DFT results

| Compound | Symmetry | System | Functional | Remark | Result |
|---|---|---|---|---|---|
| Ru(CH2CHCHCH2)(PhEt) adsorbed on Ru(0001) precovered with 0.6 PhEt per nm² | - | 1.59 nm² cell, PhEt: ethylbenzene | r2SCAN+rVV10//rev-vdW-DF2 | the same calculation in rev-vdW-DF2 missed its lab check on clean surfaces; a bond is so stretched that an adsorbate may be little more than its pieces | change in adsorption energy from the clean surface (positive if weaker) 0.49 eV |
| reaction HfCpCl* → HfCl* + (Cp)* on Hf/N-terminated HfN(100) | - | - | optB88-vdW//rev-vdW-DF2 | the same calculation in rev-vdW-DF2 missed its lab check; only an estimate, as no saddle converged | activation barrier from the adsorbed reactant 1.85 eV |
| SiC | P63mc | O on C's site at the C core of the basal 90° Shockley partial, 4H polytype, Burgers vector 1/3⟨1-100⟩, line along ⟨11-20⟩, glide plane (0001), core structure: glide set, with the single-period reconstruction, one defect per 12.3 Å of line | DFT (r2SCAN) | - | distance from O to its nearest atom (in the bulk, charge +2) 2.00 Å; Löwdin charge of O (in the bulk, charge +2) -0.68 e |
| antipolar orthorhombic (Pbca) Hf0.5Zr0.5O2 with Ce on 12.5% of the cation sites | - | clamped to the polar phase's (001) plane at 0% biaxial strain, in its own lowest orientation, one quasi-random Hf14Zr14Ce4O64 cell | DFT (LDA) | not checked against measurements | shortest edge of the pseudocubic cell 5.035 Å; middle edge of the pseudocubic cell 5.050 Å; longest edge of the pseudocubic cell 5.230 Å |
| α-Al2O3 | R-3c | Te on O's site, net spin 0 μB at charge +4 and 1 μB at charge +3 | hybrid DFT (HSE06) | it has rearranged away from the named sites; one charge is never the lowest (negative U); an unsure charge correction; from an extrapolated curve; such barriers missed their lab check, and real ones can be far lower | classical capture barrier from the configuration-coordinate curves (electron capture at charge +4) 1.72 eV |
| dissociation of adsorbed MoF6 into adsorbed MoF5 and F on O-precovered Mo(110) (10.7 O atoms per nm²) | - | lateral cell area: 1.12 nm² | harmonic transition-state theory on r2SCAN+rVV10//rev-vdW-DF2 | the same calculation in rev-vdW-DF2 missed its lab check on clean surfaces' barriers; the layer rearranges into a higher form than its reference, and a lower one may exist; an adsorbed state may be short-lived; the layer has a lower arrangement that the search missed | log10 of the forward rate constant in s⁻¹ (200 °C) 9.8; log10 of the forward rate constant in s⁻¹ (300 °C) 10.3; log10 of the forward rate constant in s⁻¹ (400 °C) 10.6 |
| Ni3Si | Pm-3m | dissolved V, rich limits set by the pure elements or spontaneous vacancies, ignoring other compounds | optB86b-vdW on r2SCAN geometries | not checked against measurements | equilibrium activation energy of diffusion as an interstitial, from its most stable site (Ni-rich) 5.34 eV; equilibrium activation energy of diffusion as an interstitial, from its most stable site (Si-rich) 4.41 eV |
| SiH3(NiPr2) on the fluorinated (111) surface of bixbyite Y2O3 carrying 3.1 bridging F atoms per nm² | - | coverage 0.52 × 10¹⁴ cm⁻², molecular state | ωB97M-V//r2SCAN+rVV10 | not checked against measurements | adsorption energy (negative if bound) -1.40 eV |
| the gas-phase ion-pair formation e⁻ + MoCl4(thf)2 → MoCl3(thf)2⁺ + Cl⁻ + e⁻ | - | thf: tetrahydrofuran | B2GP-PLYP-D3(BJ)//ωB97X-D3(BJ) | not checked against measurements | thermochemical threshold energy at 0 K 5.65 eV |
| ZrC | Fm-3m | vacancy-assisted Si migration, substituting for Zr, as a complex with a vacant Zr site | optB86b-vdW on r2SCAN geometries | not checked against measurements; a lower path may be missing; activation energies built on it missed their lab check | migration barrier (in all three dimensions) 4.47 eV; top of the highest hop in which the guest moves (above the lowest guest-vacancy pair) 2.60 eV |
| amorphous ternary oxide containing gallium and zinc in a mole ratio of 1 to 5 | - | O atom (of a hydroxyl; neighbours Zn at 1.92 Å (which has 4 O), Zn at 2.08 Å (5 O), Zn at 2.09 Å (4 O); H at 1.003 Å; 1.0 Å from the defect) at interstitial H (charge +1; as a hydroxyl; nearest metals Zn at 2.5 Å, Zn at 2.6 Å, Zn at 2.6 Å, Zn at 2.7 Å and Zn at 2.7 Å) | r2SCAN with a full core hole | such values missed their lab check; a learned potential made the glass; includes a lasting rearrangement of the glass | shift of the onset of the O K-edge absorption (relative to the same atom without the defect) 1.70 eV; shift of the centroid of the O K-edge absorption (relative to the same atom without the defect) 0.90 eV |
| C | Fd-3m | Au on C's site, charge -1, spin 1, about C3v symmetry, nucleus: C with 4 C at 1.50 to 1.57 Å, 2.57 Å from the atom with the most spin, mean of 6 alike | DD-PBE0 on HSE06 geometries | - | isotropic ¹³C hyperfine coupling a -5.72 MHz; axial ¹³C hyperfine coupling b (A∥ = a + 2b) -0.52 MHz; net spin on the atom (in its Voronoi cell) 0.010 electrons |